First-principles data

[PBEsol (partly with r2SCAN force constants) + T-matrix and Boltzmann transport] alpha-alumina [R-3c, #167], Pt substitutional on Al (PtAl), charge -3, Pt relaxed off the site, no free-carrier scattering, 1e20 defects/cm³, averaged over directions (remark: the same calculation in r2SCAN missed its lab check on dopants that give free carriers; the defect's scattering is probably a little low; may not be converged in the phonon mesh): lattice thermal conductivity (T = 300 K, boundary mean free path Λb = 20 nm) = 8.77 W m-1 K-1, lattice thermal conductivity (T = 300 K, boundary mean free path Λb = 100 nm) = 12.0 W m-1 K-1, lattice thermal conductivity (T = 300 K, boundary mean free path Λb = 1000 nm) = 15.5 W m-1 K-1
[DFT (PBEsol)] trititanium aluminide (Ti₃Al) [P6₃/mmc, #194], randomly distributed Al vacancies, 6.2 per 100 lattice sites, or 25% of the Al sites (remark: the lattice partly rebuilt itself on relaxing; a cell changed shape, which a film might not allow; not fully relaxed): minimum interatomic distance r_min for Al-Al pairs = 3.27 Å, minimum Al–Ti nearest-neighbor distance = 2.60 Å, minimum interatomic distance r_min for Ti-Ti pairs = 2.38 Å
[PBEsol on HSE06 geometries] magnesium oxide (MgO) [Fm-3m, #225], complex of an O vacancy and a B substitutional on Mg (VO–BMg), charge +2, spin 1/2, about Cs symmetry, nucleus: Mg with 5 O at 2.03 to 2.10 Å, with the most spin (remark: the isotropic part lacks core polarization): ²⁵Mg Fermi contact term a_iso = -19.3 MHz, b(²⁵Mg) = (A∥ − a)/2 = -1.73 MHz
[HSE06 on r2SCAN geometries] amorphous In-Ga-Zn oxide (In:Ga:Zn = 3:2:1), O atom (bonded to 2 In and 1 Ga; 2.74 Å from the defect) at interstitial H (charge -1; as a hydroxyl; nearest metals Ga at 2.4 Å, Ga at 2.5 Å, In at 2.6 Å, In at 2.9 Å and Ga at 3.3 Å) (remark: such values missed their lab check; a learned potential made the glass; metals trap two of the electrons, and in HSE06 such forms are almost never as stable as charge +1): ¹⁷O NMR quadrupolar coupling parameter C_Q = 5.76 MHz
[PBEsol on HSE06 geometries] silicon-I, complex of a substitutional S dopant and a substitutional Au dopant (SSi–AuSi), charge +1, spin 1, about C3v symmetry, nucleus: Si with 4 Si at 2.35 to 2.36 Å, 5.9 Å from the atom with the most spin, mean of 3 alike (remark: the ground state is unsure): Voronoi spin population of the atom = 0.021 electrons
[DD-PBE0 on HSE06 geometries] low quartz (silica), Pb substitutional on Si (PbSi), charge -1, spin 1/2, about C1 symmetry, nucleus: O with 2 Si at 1.59 to 1.60 Å, 4.52 Å from the atom with the most spin: isotropic ¹⁷O hyperfine constant A_iso = -7.88 MHz, uniaxial hyperfine constant b of the oxygen-17 nucleus (A∥ = a + 2b) = -1.39 MHz, eQV_zz/h at the ¹⁷O nucleus = -5.26 MHz, Voronoi spin population of the atom = 0.008 electrons
[ωB97M-V/SMD//B3LYP-D4] aqueous cleavage of the Si-O bond of SiF3-OAl(OH)3⁻ (a cluster model of a silicate of Al) by water, 3 further explicit waters, in pure water, associative path (remark: this method missed its lab check; includes the metal's uptake of water; the metal may hold too few waters; forms with a further bridge, which can be much lower, were left out): electronic energy change from the isolated reactants to intermediate 3 (adduct) = -55.0 kJ mol⁻¹, electronic energy of the fourth transition state relative to the separated reactants (Si-O forms) = -30.3 kJ/mol, E(adduct INT4) − E(separated reactants) = -46.8 kJ mol⁻¹, fifth transition-state electronic energy relative to separated reactants (H-transfer step) = -34.3 kJ mol⁻¹, ΔE_elec of the adduct Int5 relative to infinitely separated reactants = -35.5 kJ mol⁻¹, electronic energy of the sixth transition state relative to the separated reactants, Si-O breaks = -21.6 kJ mol⁻¹
[B3LYP-D4/C-PCM with no outer waters] aqueous [Au(CH2N5)2]⁻, linear, singlet, ligand bound by 2 ring N; ligand, in any protonation state: 5-aminotetrazolate: bond distance between the gold centre and the N donor in the ligand ring = 2.023 Å